We ran DFT-r2SCAN on YNiAl (space group P-62m) and found that its calculated density is 5.35 g/cm^3, its formation energy with respect to competing phases is 8 meV/atom, its cohesive energy is 4.71 eV per atom and its N(EF) is 0.78 per eV per atom.